Within DFT (r2SCAN), tetragonal Ni2 Pr1 Sb2 [I4/mmm, tetragonal] is found to have a bare conduction-electron plasma energy Ep of 4.40 eV, a smallest eigenvalue of the unscreened plasma frequency tensor of 4.19 eV, an energy of the lowest plasmon mode of 15.33 eV, a localised surface plasmon Q factor (−ε1/ε2) for 633 nm light of 0.03, a solar absorptance of an opaque sample of 46 % and a luminous transmittance of a 10 nm thick film of 32 %.
Within DFT (r2SCAN), tetragonal Ga1 S4 Sc5 [I4/m, tetragonal] is found to have a bare conduction-electron plasma energy Ep of 3.84 eV, a smallest eigenvalue of the unscreened plasma frequency tensor of 3.62 eV, an energy of the lowest plasmon mode of 18.80 eV, a localised surface plasmon Q factor (−ε1/ε2) for 633 nm light of 0.00, a solar absorptance of an opaque sample of 51 % and a luminous transmittance of a 10 nm thick film of 39 %.
hexagonal Ga1 Ru1 Sc1 [P6̄2m, hexagonal] was studied in DFT (r2SCAN), where its bare conduction-electron plasma energy Ep equals 3.06 eV, its energy of the lowest plasmon mode equals 16.52 eV, its localised surface plasmon Q factor (−ε1/ε2) for 633 nm light equals 0.11, its solar absorptance of an opaque sample equals 42 %, its luminous transmittance of a 10 nm thick film equals 26 % and its spectral extent of optical hyperbolicity equals 0.00 eV.
tetragonal Ge1 La2 P3 Pt4 [P4̄m2, tetragonal] was studied in DFT (r2SCAN), where its bare conduction-electron plasma energy Ep equals 4.00 eV, its smallest eigenvalue of the unscreened plasma frequency tensor equals 2.99 eV, its energy of the lowest plasmon mode equals 15.35 eV, its solar absorptance of an opaque sample equals 49 %, its luminous transmittance of a 10 nm thick film equals 30 % and its spectral extent of optical hyperbolicity equals 0.00 eV.
Within DFT (r2SCAN), Y2CuAu4Al3 [P-4m2] is found to have a bare conduction-electron plasma energy Ep of 4.80 eV, a smallest eigenvalue of the unscreened plasma frequency tensor of 3.43 eV, an energy of the lowest plasmon mode of 11.60 eV, a localised surface plasmon Q factor (−ε1/ε2) for 633 nm light of 1.2, a solar absorptance of an opaque sample of 34 % and a luminous transmittance of a 10 nm thick film of 43 %.
hexagonal Cu1 Mg1 Sn1 [P6̄2m, hexagonal] was studied in DFT (r2SCAN), where its bare conduction-electron plasma energy Ep equals 6.21 eV, its smallest eigenvalue of the unscreened plasma frequency tensor equals 4.92 eV, its energy of the lowest plasmon mode equals 13.48 eV, its localised surface plasmon Q factor (−ε1/ε2) for 633 nm light equals 0.23, its solar absorptance of an opaque sample equals 28 % and its luminous transmittance of a 10 nm thick film equals 16 %.
Within DFT (r2SCAN), Pd2AuIn [Pmma] is found to have a bare conduction-electron plasma energy Ep of 5.70 eV, a smallest eigenvalue of the unscreened plasma frequency tensor of 4.96 eV, a localised surface plasmon Q factor (−ε1/ε2) for 633 nm light of 0.29, a solar absorptance of an opaque sample of 35 %, a luminous transmittance of a 10 nm thick film of 28 % and a spectral extent of optical hyperbolicity of 0.00 eV.
Within DFT (r2SCAN), hexagonal Ca2 Ge3 Pt1 [P6/mmm, hexagonal] is found to have a bare conduction-electron plasma energy Ep of 3.32 eV, a smallest eigenvalue of the unscreened plasma frequency tensor of 2.99 eV, an energy of the lowest plasmon mode of 1.33 eV, a width Δ(ħω) of the transparency band above the plasmon of 0.31 eV, a solar absorptance of an opaque sample of 52 % and a luminous transmittance of a 10 nm thick film of 25 %.
Ta5Mo4Zn [P4/mmm] was studied in DFT (r2SCAN), where its bare conduction-electron plasma energy Ep equals 5.11 eV, its smallest eigenvalue of the unscreened plasma frequency tensor equals 3.35 eV, its energy of the lowest plasmon mode equals 15.84 eV, its solar absorptance of an opaque sample equals 38 %, its luminous transmittance of a 10 nm thick film equals 19 % and its spectral extent of optical hyperbolicity equals 0.00 eV.
Within DFT (r2SCAN), tetragonal Na1 Tl2 [I4/mmm, tetragonal] is found to have a bare conduction-electron plasma energy Ep of 5.75 eV, a smallest eigenvalue of the unscreened plasma frequency tensor of 5.08 eV, an energy of the lowest plasmon mode of 9.68 eV, a localised surface plasmon Q factor (−ε1/ε2) for 633 nm light of 0.35, a solar absorptance of an opaque sample of 31 % and a luminous transmittance of a 10 nm thick film of 17 %.
tetragonal C3 Ni5 Y2 [P4/mbm, tetragonal] was studied in DFT (r2SCAN), where its bare conduction-electron plasma energy Ep equals 1.64 eV, its energy of the lowest plasmon mode equals 12.86 eV, its localised surface plasmon Q factor (−ε1/ε2) for 633 nm light equals 0.22, its solar absorptance of an opaque sample equals 49 %, its luminous transmittance of a 10 nm thick film equals 37 % and its spectral extent of optical hyperbolicity equals 0.00 eV.
Within DFT (r2SCAN), hexagonal Al3 Ge2 Ni1 Y3 [P6̄2m, hexagonal] is found to have a bare conduction-electron plasma energy Ep of 3.20 eV, a smallest eigenvalue of the unscreened plasma frequency tensor of 2.78 eV, an energy of the lowest plasmon mode of 15.30 eV, a solar absorptance of an opaque sample of 49 %, a luminous transmittance of a 10 nm thick film of 23 % and a spectral extent of optical hyperbolicity of 0.00 eV.
Within DFT (r2SCAN), VW2Si6 [C222] is found to have a bare conduction-electron plasma energy Ep of 2.80 eV, a smallest eigenvalue of the unscreened plasma frequency tensor of 1.92 eV, an energy of the lowest plasmon mode of 0.91 eV, a width Δ(ħω) of the transparency band above the plasmon of 0.00 eV, a solar absorptance of an opaque sample of 51 % and a luminous transmittance of a 10 nm thick film of 17 %.
trigonal Ag7 Al1 Au3 [P3m1, trigonal] was studied in DFT (r2SCAN), where its bare conduction-electron plasma energy Ep equals 5.71 eV, its smallest eigenvalue of the unscreened plasma frequency tensor equals 5.60 eV, its localised surface plasmon Q factor (−ε1/ε2) for 633 nm light equals 2.4, its solar absorptance of an opaque sample equals 20 %, its luminous transmittance of a 10 nm thick film equals 44 % and its spectral extent of optical hyperbolicity equals 0.00 eV.
Within DFT (r2SCAN), hexagonal Al1 Mg3 Pd2 Y3 [P6̄2m, hexagonal] is found to have a bare conduction-electron plasma energy Ep of 3.82 eV, a smallest eigenvalue of the unscreened plasma frequency tensor of 2.66 eV, an energy of the lowest plasmon mode of 12.05 eV, a localised surface plasmon Q factor (−ε1/ε2) for 633 nm light of 0.40, a solar absorptance of an opaque sample of 35 % and a luminous transmittance of a 10 nm thick film of 27 %.
trigonal Ba1 Pt2 Y1 Zn2 [P3̄m1, trigonal] was studied in DFT (r2SCAN), where its bare conduction-electron plasma energy Ep equals 4.50 eV, its smallest eigenvalue of the unscreened plasma frequency tensor equals 2.45 eV, its energy of the lowest plasmon mode equals 11.52 eV, its localised surface plasmon Q factor (−ε1/ε2) for 633 nm light equals 0.46, its solar absorptance of an opaque sample equals 41 % and its luminous transmittance of a 10 nm thick film equals 37 %.
Within DFT (r2SCAN), tetragonal Ni1 Sn3 Y1 [I4mm, tetragonal] is found to have a bare conduction-electron plasma energy Ep of 3.89 eV, a smallest eigenvalue of the unscreened plasma frequency tensor of 2.66 eV, an energy of the lowest plasmon mode of 13.62 eV, a localised surface plasmon Q factor (−ε1/ε2) for 633 nm light of 0.27, a solar absorptance of an opaque sample of 36 % and a luminous transmittance of a 10 nm thick film of 18 %.
tetragonal Au1 Ni1 Sn2 Sr1 [P4/nmm, tetragonal] was studied in DFT (r2SCAN), where its bare conduction-electron plasma energy Ep equals 5.15 eV, its smallest eigenvalue of the unscreened plasma frequency tensor equals 4.84 eV, its energy of the lowest plasmon mode equals 12.13 eV, its localised surface plasmon Q factor (−ε1/ε2) for 633 nm light equals 0.58, its solar absorptance of an opaque sample equals 37 % and its luminous transmittance of a 10 nm thick film equals 35 %.
Y3Ni2Al7 [R-3m] was studied in DFT (r2SCAN), where its bare conduction-electron plasma energy Ep equals 4.16 eV, its smallest eigenvalue of the unscreened plasma frequency tensor equals 3.32 eV, its energy of the lowest plasmon mode equals 15.01 eV, its solar absorptance of an opaque sample equals 44 %, its luminous transmittance of a 10 nm thick film equals 20 % and its spectral extent of optical hyperbolicity equals 0.00 eV.
orthorhombic Pd4 Sn1 [Fdd2, orthorhombic] was studied in DFT (r2SCAN), where its bare conduction-electron plasma energy Ep equals 4.67 eV, its smallest eigenvalue of the unscreened plasma frequency tensor equals 4.58 eV, its localised surface plasmon Q factor (−ε1/ε2) for 633 nm light equals 0.35, its solar absorptance of an opaque sample equals 37 %, its luminous transmittance of a 10 nm thick film equals 27 % and its spectral extent of optical hyperbolicity equals 0.00 eV.
Within DFT (r2SCAN), orthorhombic Ge2 Ni8 P1 [Immm, orthorhombic] is found to have a bare conduction-electron plasma energy Ep of 3.91 eV, a smallest eigenvalue of the unscreened plasma frequency tensor of 3.31 eV, an energy of the lowest plasmon mode of 18.68 eV, a localised surface plasmon Q factor (−ε1/ε2) for 633 nm light of 0.39, a solar absorptance of an opaque sample of 39 % and a luminous transmittance of a 10 nm thick film of 30 %.
Within DFT (r2SCAN), orthorhombic In2 Mg8 Ni1 [Immm, orthorhombic] is found to have a bare conduction-electron plasma energy Ep of 5.40 eV, a smallest eigenvalue of the unscreened plasma frequency tensor of 5.24 eV, an energy of the lowest plasmon mode of 11.52 eV, a localised surface plasmon Q factor (−ε1/ε2) for 633 nm light of 0.58, a solar absorptance of an opaque sample of 28 % and a luminous transmittance of a 10 nm thick film of 13 %.
Within DFT (r2SCAN), orthorhombic Cu1 Ga6 Ni1 [Cmmm, orthorhombic] is found to have a bare conduction-electron plasma energy Ep of 7.02 eV, a smallest eigenvalue of the unscreened plasma frequency tensor of 5.36 eV, an energy of the lowest plasmon mode of 14.68 eV, a localised surface plasmon Q factor (−ε1/ε2) for 633 nm light of 0.18, a solar absorptance of an opaque sample of 28 % and a luminous transmittance of a 10 nm thick film of 11 %.
rhombohedral Ir1 S6 Ti3 [R3̄, rhombohedral] was studied in DFT (r2SCAN), where its bare conduction-electron plasma energy Ep equals 2.63 eV, its smallest eigenvalue of the unscreened plasma frequency tensor equals 2.21 eV, its energy of the lowest plasmon mode equals 21.50 eV, its solar absorptance of an opaque sample equals 56 %, its luminous transmittance of a 10 nm thick film equals 44 % and its spectral extent of optical hyperbolicity equals 0.00 eV.